DFT results

With BEEF-vdW on rescaled rev-vdW-DF2 geometries, we obtain for Nb in place of one Ru atom 4.6 Å below the Ru(10-10) surface (remark: the same calculation in rev-vdW-DF2 missed its lab check on pure metals) an E_f(Nb_Ru) with respect to solid Nb and Ru of -0.62 eV. With rev-vdW-DF2, we obtain for substitutional I at the Ti site 3.1 Å below the Si/Ti-terminated TiSi(210) surface (unit-cell axes b < c < a, I not retained on the lattice site) (remark: this method missed its lab check on pure metals; metastable, as a structure with a displaced host atom lies lower) a substitution energy of I for Ti (I referenced to gas-phase HI minus ½ H2, Ti to solid Ti) of 4.97 eV and a ΔE_seg (this site minus the equivalent site at 5.1 Å depth) of -1.15 eV. Calculations on substitutional Ta at the Ti site 2.8 Å below the Si/Ti-terminated C54-TiSi2(131) surface (lattice constants ordered a < b < c) with rev-vdW-DF2 (remark: this method missed its lab check on pure metals) yield an E_f(Ta_Ti) with respect to solid Ta and Ti of 0.23 eV and a ΔE_seg (this site minus the equivalent site at 4.6 Å depth) of 0.00 eV. With BEEF-vdW on rescaled rev-vdW-DF2 geometries, we obtain for Si-terminated ZrSi2(021) with one Si atom in the surface plane replaced by Sc (c shortest, b longest axis (c < a < b)) (remark: the same calculation in rev-vdW-DF2 missed its lab check on pure metals) an E_f(Sc_Si) with respect to solid Sc and Si of 0.60 eV and a ΔE_seg (this site minus the equivalent site at 5.6 Å depth) of -0.62 eV.